Computed values

With DFT-r2SCAN, we obtain for Be2Ni2Si (20-21) (space group #156) (no spin) a surface energy of 2.12 J/m2.
Calculations on Hg2TlCl5 (010) (space group #11) with r2SCAN+rVV10 yield a surface energy of 0.17 J/m2.
With DFT-r2SCAN, we obtain for the (010) surface of Cu2SbTeSe2 (space group Imm2) a surface energy of 0.15 J/m2.
With DFT-r2SCAN, we obtain for MgS2 (100) (space group #205) a surface energy of 0.48 J/m2.
With DFT-r2SCAN, we obtain for γ′-AlCu3 (021) a surface energy of 1.48 J/m2.
With DFT-r2SCAN, we obtain for the (012) surface of K5O (space group Pmmn) a surface energy of 0.12 J/m2.
Calculations on SbBr4 (331) (space group #227) with r2SCAN+rVV10 yield a surface energy of 0.10 J/m2.
With DFT-r2SCAN, we obtain for Be4Zn5MgS10 (010) (space group #8) a surface energy of 0.54 J/m2.
Calculations on ordered In0.25Al0.75As (110) (space group #121) with DFT-r2SCAN yield a surface energy of 0.78 J/m2.
With DFT-r2SCAN, we obtain for PtFe3 (013) (space group #71) a surface energy of 2.35 J/m2.
Calculations on IrBa3N3 (10-11) (space group #176) with DFT-r2SCAN yield a surface energy of 0.59 J/m2.
With DFT-r2SCAN, we obtain for the (21-30) surface of NiAs-type PtSb (space group P63/mmc) a surface energy of 0.72 J/m2.
Calculations on the (112) surface of TaReNiB2 (space group Imm2) (no spin) with DFT-PBEsol yield a surface energy of 3.19 J/m2.
With DFT-r2SCAN, we obtain for the (100) surface of Hf2IrAl3 (space group Ama2) a surface energy of 2.01 J/m2.
With DFT-r2SCAN, we obtain for barium digermanide (10-11) (space group #164) a surface energy of 0.57 J/m2.
Calculations on AlGaHgSiAs4 (001) (space group #82) with DFT-r2SCAN yield a surface energy of 0.73 J/m2.
With DFT-r2SCAN, we obtain for K2SnSi3O9·H2O (010) (space group #14) (remark: perhaps lowered by a distortion) a surface energy of 1.06 J/m2.
With DFT-r2SCAN, we obtain for Be2MgO3 (010) (space group #36) a surface energy of 1.38 J/m2.
Calculations on the (310) surface of Ge3As4 (space group Pnma) with DFT-r2SCAN (remark: may be polar) yield a surface energy of 0.46 J/m2.
With DFT-r2SCAN, we obtain for AlOs4Si3 (2-1-13) (space group #146) a surface energy of 2.69 J/m2.
With r2SCAN+rVV10, we obtain for Sn2In6Cd2AsP9 (102) (space group #1) a surface energy of 0.89 J/m2.
With DFT-r2SCAN, we obtain for the (012) surface of OsIr2ZnGa2Ge2 (space group Pnn2) (remark: may be polar) a surface energy of 1.85 J/m2.
With DFT-r2SCAN, we obtain for Hf2GeN4 (100) (space group #227) a surface energy of 1.63 J/m2.
With r2SCAN+rVV10, we obtain for the (100) surface of NO2F (space group C2/c) a surface energy of 0.08 J/m2.
With r2SCAN+D4, we obtain for GaBCH3F3 (10-12) (space group #164) (remark: perhaps lowered by a distortion) a surface energy of 0.07 J/m2.
With DFT-r2SCAN, we obtain for GaBe2F7 (02-21) (space group #148) a surface energy of 0.67 J/m2.
With DFT-r2SCAN, we obtain for BeAc2O4 (101) (space group #14) a surface energy of 0.86 J/m2.
Calculations on PtNi2 (101) (space group #71) with DFT-r2SCAN yield a surface energy of 1.81 J/m2.
Calculations on AlGaRe2Si2 (102) (space group #99) with DFT-r2SCAN (remark: may be polar) yield a surface energy of 2.43 J/m2.
With DFT-r2SCAN, we obtain for AlLiSi2C3 (010) (space group #36) a surface energy of 1.82 J/m2.
Calculations on the (001) surface of Hg2As3P (space group P21) with DFT-r2SCAN yield a surface energy of 0.25 J/m2.
With r2SCAN+rVV10, we obtain for SnONH (110) (space group #62) a surface energy of 1.12 J/m2.